Calculated properties

TaW2 (space group P63/mmc) was studied in SevenNet-0 (machine-learned potential), where its V/N equals 17 Å3/atom. Co₄GaNi₃ (space group I4/mmm, no. 139) (+1% (001) biaxial strain) was studied in DFT (PBEsol), where its V/N equals 11 Å3/atom. CH₃Cl₃Sn (space group Pnma, no. 62) ([001]–[010] shear strain: +3.6%) was studied in r2SCAN+D3(BJ), where its strain energy per atom equals 0.346 meV per atom and its shear stress component equals 0.155 GPa. Ag₂AuSn (space group P4/mmm, no. 123) was studied in MACE-MPA-0 (machine-learned potential), where its bulk modulus B equals 74 GPa. Within PET-OMat-S (machine-learned potential), Co₂IrPtSi₄ (space group Pmmm, no. 47) is found to have a V/N of 13 Å3/atom. CoGe₄Hf₄Ni₃ (space group I4̄2m, no. 121) was studied in GAM, where its density of states within about 0.4 eV of the Fermi energy equals 0.625 states/eV per atom. Ni₂Np (space group R3̄m, no. 166) was studied in PBEsol+SOC, where its density of states within about 0.4 eV of the Fermi energy equals 1.913 states/eV per atom, its maximum spin magnetic moment on a single atom equals 2.830 Bohr magnetons and its maximum absolute m_orb over all atomic sites equals 2.022 Bohr magnetons. Within DFT (PBEsol), STe₅Zn₆ (space group P3m1, no. 156) (+3% (101̄0) biaxial strain) is found to have a strain energy per atom of 13.59 meV per atom and an average in-plane normal stress (+ tensile, − compressive) of 2.745 GPa.